Calculated properties

When the initial uptake of tetrakis(dimethylamido)hafnium after the inhibitor 1,3-dimethylimidazol-2-ylidene (100 Pa; a layer with a one-molecule gap in each cell wherever it stays) on clean Ru(0001) vs. amorphous HfO2 with 6.7 OH/nm² (p_precursor = 10 Pa) is calculated with transition-state theory on r²SCAN+rVV10 (no better than guessing on published processes) (remark: this method missed its lab check on sticking probabilities; first steps on ideal surfaces, not a film's selectivity; one patch of a glass that a learned potential made; this approach missed its lab check on selectivity; uptake on Ru(0001) is rough), the log10 of the uptake rate on Ru(0001) over that on HfO2 (150 °C) is -11.9, the log10 of the uptake rate on Ru(0001) over that on HfO2 (250 °C) is -11.7 and the log10 of the uptake rate on Ru(0001) over that on HfO2 (350 °C) is -11.5.